Computed values

GGA-PBEsol predicts that Lu₂CN₂O₂ (space group P-3m1) has a bulk modulus B_0 of 139 GPa.

LDA gives Li5PO (space group P4/mmm) (remark: doubtful: the cell is unstable against strain in DFT) an elastic constant C11 of 135.1 GPa, an elastic constant C12 of 19.49 GPa, an elastic constant C13 of 29.84 GPa, an elastic constant C33 of 106.4 GPa and an elastic constant C44 of -9.93 GPa.

HSE gives BaAsBS4 (space group C2/m) a computed minimum vertical band gap of 3.245 eV.

HSE gives Nb₂ZrCaO₈ (space group I-4m2) a computed minimum vertical band gap of 4.813 eV and a median optical excitation energy of 9.702 eV.

SevenNet-l3i5 (machine-learned potential) gives Fe₄CoPd (space group P4/mmm) (remark: doubtful: it relaxed to a cell whose proportions differ from the given one's by over 8%) an E_form of -0.20 eV per atom.

r²SCAN predicts that Mg4AlGaO7 (space group P63/mmc) has a harmonic average of the effective mass of holes over crystal directions of 5.835 m₀.

GGA-PBEsol gives NaBaSrO6At (space group F-43m) a VRH Poisson's ratio of 0.364, a polycrystalline longitudinal elastic wave velocity v_l of 4.293 km s⁻¹, a polycrystalline shear wave velocity of 1.982 km s⁻¹ and a Debye temperature from elastic wave velocities of 271.5 K.

HSE predicts that AuCuY₂Mg₃ (space group C2) (C2 ordering) has an average DOS within approximately ±0.4 eV of the Fermi level of 0.494 states/eV per atom.

SevenNet-l3i5+D3(BJ) (machine-learned potential) gives Al₂SrO₄ (space group P2₁/m) a minimum optical phonon frequency ω_min at the Γ point (imaginary modes negative) of 118.3 cm-1.

r²SCAN predicts that Nb4CN3 (space group Cmmm) has an E_form of -1.07 eV per atom.

r²SCAN gives AlK₃F₆ (space group Fm-3m) (Fm-3m starting geometry) a computed band gap E_g of 7.43 eV.

HSE gives Cd₃Mg₂SeSTe₃ (space group C222₁) a computed band gap E_g of 2.03 eV.

GGA-PBEsol gives In₂Zn₃Se₆ (space group R3) a conduction-band effective mass of 0.09 m₀.

r²SCAN gives TaNbVO₆ (space group P4₂nm) (ferromagnetic order) an a of 4.774 Å, a lattice parameter c of 9.090 Å, a volumetric mass density of 6.745 g/cm^3 and a mean nearest-neighbour distance of 1.996 Å.

HSE predicts that Pd₇NiB₄ (space group Cm) (-2.4% strain applied along the [001] axis) has a computed band gap E_g of 0.00 eV.

RPA@r²SCAN gives TaHf2S4Se2 (space group P3m1) (remark: doubtful: it includes the strain energy of another functional's geometry) an E_form of -1.35 eV per atom.

LDA gives BaAt₂ (space group P-3m1) a computed minimum vertical band gap of 2.764 eV.

LDA+U gives double perovskite WCdBa₂O₆ a computed minimum vertical band gap of 3.265 eV.

OFR2 gives Sn₂Fe₂Ag₄Se₇S (space group Pm) a magnetic moment per atom of 0.00 μ_B/atom.

r²SCAN predicts that Cu₅NiRu₂ (space group C2/m) (under 5 GPa pressure) has a cell volume per atom of 11.8 Å³ per atom.

r²SCAN+D3(BJ) gives C₃H₅N₃O₈ (space group Cmc2₁) (remark: doubtful) a conduction-band effective mass of 6.68 m₀.

GGA-PBEsol predicts that ZnHg₅Se₅Te (space group Pmm2) (cell parameters taken from Cd₅ZnSe₅Te) has a computed band gap E_g of 0.00 eV.

r²SCAN+D3(BJ) predicts that ordered Si₀.₅Ge₀.₁₂₅Sn₀.₃₇₅ (space group P3m1) (+0.8% (0001) biaxial strain) has an average DOS within approximately ±0.2 eV of the Fermi level of 0.020 states/eV per atom, a strain energy of 1.556 meV atom⁻¹ and a mean in-plane stress σ_∥ (positive = tensile) of 1.222 GPa.

r²SCAN+rVV10 predicts that Cu2Se3 (space group Cmcm) (+1.6% biaxial strain in the (010) plane) has a cell volume per atom of 21.5 Å³ per atom.